[r2SCAN on r2SCAN+rVV10 geometries] borophosphosilicate glass with three B and two P to 14 Si (modelled as Si28B6P4O75), one NO molecule, at one cell's bottleneck, in a ring of 5 Si, 1 B, 1 P and 7 O atoms, centred 2.21 Å from the nearest atom of the undisturbed glass, closest contact N to B 2.52 Å (remark: not checked against measurements; the glass is a bond-switching model; the search can miss sites where the gas takes an electron or reacts): permeation barrier (highest point on the lowest-barrier path through the glass, relative to the free gas) = 0.65 eV, percolation barrier for diffusion through the glass, measured from the deepest site = 0.76 eV
[r2SCAN on r2SCAN+rVV10 geometries] amorphous SiO2, one He atom, at one cell's bottleneck, in a ring of 6 Si and 6 O atoms, centred 2.31 Å from the nearest atom of the undisturbed glass, closest contact He to O 2.47 Å (remark: not checked against measurements; a learned potential made the glass): permeation barrier (highest point on the lowest-barrier path through the glass, relative to the free gas) = 0.19 eV, percolation barrier for diffusion through the glass, measured from the deepest site = 0.20 eV
[PBE0-D3(BJ) on r2SCAN+rVV10 geometries] porous low-k organosilicate glass (SiCOH) with two methyl groups per three Si atoms (simulated as Si27C18O45H54), one HF molecule (remark: not checked against measurements; the glass is a bond-switching model; in some cells the top is approximate, as no saddle converged, or a lower path may be missing, or one of the path's saddles is unconfirmed, so the barrier may be too low): median of E_TS − E_gas for permeation over 5 cells (TS: highest point of the easiest path through the glass, gas: free-gas reference state) = -0.18 eV, activation energy for diffusion, from the most stable site to the top of the easiest path through the glass (median of 5 cells) = 0.29 eV
[r2SCAN on r2SCAN+rVV10 geometries] amorphous sp²-BN, one Kr atom, at one cell's bottleneck, in a ring of 7 B and 7 N atoms, centred 0.92 Å from the nearest atom of the undisturbed glass, closest contact Kr to B 1.93 Å (remark: not checked against measurements; the glass is a bond-switching model; bonds of the glass change): permeation barrier (highest point on the lowest-barrier path through the glass, relative to the free gas) = 6.81 eV, percolation barrier for diffusion through the glass, measured from the deepest site = 6.73 eV